Compound & Symmetry & System & Method & Remark & Formation energy [eV] \\
\hline
AuO$_{2}$Y & P6$_{3}$/mmc & O$_\text{i}$[0] center, 32-atom host supercell, chemical potentials taken from the elemental phases & GGA-PBEsol & - & -0.22 \\
NbPt$_{2}$S$_{8}$Sn & C2/m & Sn$_\text{Pt}$[0] center, 24-atom host supercell, chemical potentials taken from the elemental phases & HSE & doubtful: it includes the strain energy of another functional's geometry & 0.01 \\